Calculated properties

r2SCAN+rVV10 run on (001)-oriented tetragonal P4mm PbTiO3 sandwiched between SrO-terminated SrRuO3(001) (bottom) and Au(001) (top), with the electrodes shorted, 17 cation planes, TiO2-terminated, cubic perovskite SrRuO3 and fcc Au electrodes strained to the film, abrupt single-domain model, P down after spontaneous switching from P up (remark: not checked against measurements) finished: bulk-averaged out-of-plane polar cation–anion offset Δz_bulk = 0.41 angstrom